Calculated properties

Formula  Symmetry  Case  Functional  Result
LiCu2SbS4  #121  gap: HSE06, wavelength: 589, thickness: 500  r2SCAN with independent particles and HSE06's gap  spread in the absorption edge across light polarizations 0.07 eV; absorption coefficient at 589 nm 22.15 per μm; theoretical maximum solar cell efficiency for a film 500 nm thick 32.3 %; independent-particle electronic dielectric constant 8.36
ScInS3  #36  gap: HSE06, wavelength: 589, thickness: 500  r2SCAN with independent particles and HSE06's gap  spread in the absorption edge across light polarizations 0.24 eV; absorption coefficient at 589 nm 0.00 per μm; theoretical maximum solar cell efficiency for a film 500 nm thick 4.1 %; independent-particle electronic dielectric constant 5.87; Abbe number 10.7
MgZn3O4  #8  gap: HSE06, wavelength: 589, thickness: 500  r2SCAN with independent particles and HSE06's gap  spread in the absorption edge across light polarizations 0.10 eV; absorption coefficient at 589 nm 0.00 per μm; theoretical maximum solar cell efficiency for a film 500 nm thick 3.2 %; independent-particle electronic dielectric constant 3.41; Abbe number 17.5
TiSn2O6  #136  gap: HSE06, wavelength: 589, thickness: 500  r2SCAN with independent particles and HSE06's gap  spread in the absorption edge across light polarizations 0.33 eV; absorption coefficient at 589 nm 0.00 per μm; theoretical maximum solar cell efficiency for a film 500 nm thick 0.0 %; independent-particle electronic dielectric constant 4.32; Abbe number 27.1